When a surface Co atom (bonded to H and 9 Co, and to B of the adsorbate; 0.1 Å above the adsorbate-free surface's top heavy atom; one of 2 alike) beside the adsorbed product of the step B2H6 → H* + B2H5* (B2H6 dissociates at its B-H bond) on pristine Co(0001) (coverage 1.19 per nm²) is calculated with r²SCAN ΔSCF on r²SCAN+rVV10 geometries (remark: its lab check passed, but had no case like this; the product may have lower forms; about the mean of a spin-split line), the core-level Co 2p3/2 binding-energy shift (relative to the substrate's own line) is -0.05 eV, the initial-state part of the Co 2p3/2 shift (relative to the substrate's own line) is -0.11 eV and the final-state (screening) part of the Co 2p3/2 shift (relative to the substrate's own line) is 0.06 eV.
We ran r²SCAN ΔSCF on r²SCAN+rVV10 geometries on a Co atom (in C2CoNO3; bonded to 2 C and N, and to 2 Ir of the surface) of reacted Co(CO)3(NO) (split into C2CoNO3 (on Ir) and CO (on Ir)) on pristine Ir(111) (coverage 0.98 per nm²) (remark: not checked against measurements; other products may be lower; less sure for a transition metal in a compound) and found that its core-level Co 2p3/2 binding-energy shift (relative to Co bonded to N and 3 C in gaseous Co(CO)3(NO), after adding the adsorbate-free surface's work function) is -3.28 eV, its initial-state part of the Co 2p3/2 shift (relative to Co bonded to N and 3 C in gaseous Co(CO)3(NO), after adding the adsorbate-free surface's work function) is -0.46 eV and its final-state (screening) part of the Co 2p3/2 shift (relative to Co bonded to N and 3 C in gaseous Co(CO)3(NO), after adding the adsorbate-free surface's work function) is -2.82 eV.